Computed values

compound  space group  system  functional  remark  result
AgGe2Zr  P4/nmm, No. 129  -  HSE03  -  softest optical mode frequency at q = 0 (negative if unstable) 76.10 cm^-1
CdMgS2  P-4m2, No. 115  -  MS0  -  electron effective mass 0.25 m_e
Ti3Pt3GeSi2  Imm2  -  SevenNet-0 (machine-learned potential)  -  softest optical mode frequency at q = 0 (negative if unstable) 51.11 cm^-1
CoMo3Ni2Pt2  Pmmm, No. 47  -  PBEsol+DMFT  -  long-time d-shell moment in the paramagnet (maximum over sites) 0.515 Bohr magnetons; highest instantaneous on-site magnetic moment of the d electrons 1.788 Bohr magnetons; m*/m_band 1.407
fcc Rn  -  -  HSE12+SOC  -  calculated E_gap 5.20 eV
La3Al15Si5O37  Cc  -  r²SCAN  doubtful: the cell isn't fully relaxed  E_form -3.17 eV per atom
Fe2PtCu8  C2/m  -  r²SCAN  -  net magnetization 0.55 Bohr magnetons per atom
C10H22MgN4O16P4  P-1, No. 2  under an applied pressure of 2 GPa  DFT-LDA  -  hole effective mass (harmonic mean over directions) 3.345 m_e
As3BaW  C2/m, No. 12  -  vdW-DF-cx  doubtful: it includes the strain energy of another functional's geometry  E_form -0.21 eV per atom
Ir10TaTi  Pmmm, No. 47  -  PBEsol+SOC  -  average DOS within approximately ±0.4 eV of the Fermi level 0.769 states/eV per atom
Li9NO3  Pm-3m, No. 221  -  GGA-PBEsol  without LO-TO splitting  highest Γ-point phonon frequency 804 cm^-1
Se3SrZr  Pnma, No. 62  -0.5% strain applied along the [001] axis  r²SCAN  -  hole effective mass (harmonic mean over directions) 0.386 m_e; strain energy 0.123 meV per atom; stress along the uniaxial loading direction (positive for tension) -0.292 GPa